First-principles data

Cu substituting for Ag in Ca2Ag6Zn [P-3m1] (1 in 18) was studied in r²SCAN+rVV10 (remark: doubtful: it includes the strain energy of another functional's geometry), where its substitutional energy equals 0.3 eV.
Within r²SCAN, a gallium atom occupying a silicon lattice site (GaSi) (site 1 of 4) in TiSi₂C₃ [#8] (1 in every 16 substituted) is found to have a substitutional energy of 2.3 eV.
Ru substituting for Ge in In2Ge2O7 [Fd-3m] (1 in 8) was studied in r²SCAN+rVV10 (remark: doubtful: it includes the strain energy of another functional's geometry), where its substitutional energy equals 2.5 eV.
P substituting for N (site 1 of 4) in TiNbW4N6 [Pmm2] (1 in 12) was studied in GGA-PBEsol, where its substitutional energy equals 2.2 eV.
Within BLYP, an aluminum atom occupying a magnesium lattice site (AlMg) in Mg₂NiCu₃ [#166] (1 in every 8 substituted) (remark: doubtful: it includes the strain energy of another functional's geometry) is found to have a substitutional energy of 0.1 eV.
A germanium atom occupying a silicon lattice site (GeSi) (site 2 of 2) in BaSi₂ [#12] (1 in every 16 substituted) was studied in GGA-PBEsol, where its substitutional energy equals -0.1 eV.
A germanium atom occupying an aluminum lattice site (GeAl) (next to 6 Al, 2 Pt and 6 Rh) in Rh₅PtAl₆ [#12] (1 in every 18 substituted) was studied in GGA-PBEsol, where its substitutional energy equals 1.6 eV.
Within HSE, Si substituting for Ge in Y4Ge2N [I4/mmm] (1 in 10) (remark: doubtful: it includes the strain energy of another functional's geometry) is found to have a substitutional energy of 0.4 eV.